Simulation summary

## Hf3ZrO8 in Pnnn
r²SCAN results
modulus of elasticity in shear: 65 GPa
Young modulus: 175 GPa

## Li2Cd3GeTe3SeS2 in P1, bands: hse06, direction: fastest, kelvin: 300, field: 100, length: 50
ensemble Monte Carlo (on r2SCAN's valleys corrected by HSE06) results
longitudinal electron mobility (∥ E, Monte Carlo): 140 cm² V⁻¹ s⁻¹

## LiCu5HfWTe8 in Imm2
HSE06 results
ΔHf: -0.41 eV atom⁻¹

## Cs2TiTe3 in Cmcm
HSE06 results
calculated direct gap Eg^dir: 1.16 eV

## VW6O12 in R3, temperature: 300, grain: 50
r²SCAN results
4-phonon to total scattering rate ratio for heat-carrying modes (phonon BTE, r2SCAN, 300 K): 1.9 %
phonon mean free path at which the normalized cumulative κL reaches 0.5 (BTE with r2SCAN, T = 300 K): 170.2 nm

## Li2BeGeS4 in C2221
HSE06 results
calculated bandgap energy: 3.43 eV

## Ga4GeS4 in Pa-3, (111) face
r²SCAN results
remark: may be polar
surface energy per unit area: 0.77 J/m²

## ZnBe3Se4 in P3m1
DD-r2SCANH with spin-orbit coupling results
energy by which the lowest direct gap exceeds the band gap with the DD-r2SCANH functional: 0.43 eV

## LaCo3O6 in Cmcm
r²SCAN results
crystallographic density Dx: 5.94 g/cc
decomposition energy (negative if stable): -16 meV per atom
crystal binding energy relative to isolated atoms: 5.48 eV atom⁻¹

## SrZnOSe in P63mc
r2SCAN with the gap of HSE06, with independent particles results
imaginary part of the film's refractive index at 193 nm: 1.37
n (film, λ = 193 nm): 2.47

## molybdenum disilicide in Cccm
r²SCAN results
crystallographic density Dx: 6.32 g/cc
decomposition energy (negative if stable): 26 meV per atom
crystal binding energy relative to isolated atoms: 5.43 eV atom⁻¹
experiment: MoSi2 (C11b, I4/mmm): density 6.3 g/cm³

## Ba2Sn in Pnma
r2SCAN+rVV10 results
bulk modulus K: 22 GPa